Task: estimate the PBEsol, harmonic result for trigonal Ca$_5$P$_4$Sr (P-3m1) (element: Sr).
Answer: one-dimensional root mean square displacement of strontium atoms at 298 K (PBEsol) 0.116 angstrom